Relaxed structures from a DFT study of the aqueous oxidation of the Si-Si bond of Si(SiH3)3-SiH3 (a cluster model of silicon) by H2O2 with NH3; 3 further explicit waters, its parts already together, multistep oxidation

They can include metastable forms and fragments. Learned potentials proposed many of the starting structures.

The reactants' complex (23 H, 1 N, 5 O and 5 Si atoms, singlet), relaxed in B3LYP-D4 in a continuum of water:
34
pbc="F F F"
Si 0.437 -1.256 2.316
Si -1.501 -0.138 1.613
Si -1.629 1.928 2.716
Si -1.626 0.214 -0.703
Si -3.363 -1.409 2.262
O 3.459 0.439 -1.961
O 2.83 -0.024 -0.747
N 1.918 2.236 0.275
O 1.147 -2.117 -1.203
O 0.255 -1.689 -3.722
O 1.396 0.789 -3.657
H 1.664 -0.594 1.807
H 0.43 -2.674 1.872
H 0.479 -1.237 3.803
H -0.444 2.773 2.409
H -2.851 2.665 2.295
H -1.688 1.723 4.188
H -2.775 1.118 -0.98
H -0.394 0.852 -1.228
H -1.859 -1.062 -1.425
H -3.345 -2.739 1.597
H -4.625 -0.716 1.888
H -3.363 -1.62 3.734
H -0.713 -1.658 -3.68
H 2.466 0.851 -0.323
H 2.625 2.975 0.286
H 1.128 2.588 -0.27
H 1.586 2.129 1.236
H 1.678 -2.909 -1.036
H 1.755 -1.356 -1.024
H 0.925 -0.081 -3.728
H 0.544 -1.928 -2.803
H 2.69 0.549 -2.59
H 0.763 1.376 -3.217

The products' complex (23 H, 1 N, 5 O and 5 Si atoms, singlet), relaxed in B3LYP-D4 in a continuum of water:
34
pbc="F F F"
Si 3.459 1.309 0.775
Si 1.881 -0.264 0.005
Si 2.569 -0.971 -2.139
Si 2.015 -2.151 1.416
Si -1.986 -1.947 -1.411
O 0.373 0.352 -0.017
O -1.315 -0.475 -1.726
N -1.361 0.17 2.019
O -3.778 1.164 0.928
O -0.22 2.92 -0.267
O -2.598 1.982 -1.396
H 4.817 0.701 0.864
H 3.099 1.814 2.13
H 3.551 2.49 -0.129
H 1.705 -2.067 -2.66
H 3.97 -1.477 -2.105
H 2.515 0.146 -3.125
H 1.636 -1.811 2.818
H 3.392 -2.718 1.444
H 1.089 -3.226 0.96
H -0.998 -3.044 -1.588
H -2.504 -2.015 -0.018
H -3.107 -2.141 -2.361
H -0.606 -0.144 -1.055
H -1.069 0.748 2.813
H -1.449 -0.801 2.335
H -0.635 0.233 1.236
H -2.287 0.505 1.665
H -3.428 1.478 0.053
H -4.41 0.462 0.709
H 0.067 1.968 -0.142
H -0.338 3.267 0.629
H -1.812 2.44 -1.014
H -2.237 1.101 -1.644

An intermediate (23 H, 1 N, 5 O and 5 Si atoms, singlet), relaxed in B3LYP-D4 in a continuum of water:
34
pbc="F F F"
Si 1.527 1.943 1.121
Si 2.148 -0.271 0.677
Si 4.489 -0.345 0.594
Si 1.537 -1.51 2.57
Si 1.231 -1.391 -1.185
O -0.177 1.144 -1.414
O -0.422 -0.25 -1.102
N -2.086 -0.136 1.062
O -2.6 -0.936 -2.527
O -2.515 2.639 -0.871
O -4.214 0.358 -0.767
H 0.07 2.086 1.378
H 2.229 2.406 2.354
H 1.915 2.876 0.03
H 5.106 0.375 1.744
H 5.005 0.286 -0.653
H 4.987 -1.748 0.625
H 0.061 -1.481 2.766
H 2.164 -0.99 3.818
H 1.941 -2.937 2.426
H 1.442 -0.792 -2.54
H 2.406 -2.392 -1.27
H 0.173 -2.427 -0.954
H 0.039 1.122 -2.364
H -1.753 -0.701 -2.054
H -2.073 -0.992 1.624
H -3.019 -0.003 0.624
H -1.869 0.664 1.665
H -1.371 -0.199 0.281
H -2.53 -0.517 -3.398
H -3.217 1.959 -0.84
H -1.702 2.129 -1.07
H -3.762 -0.147 -1.492
H -5.162 0.179 -0.853
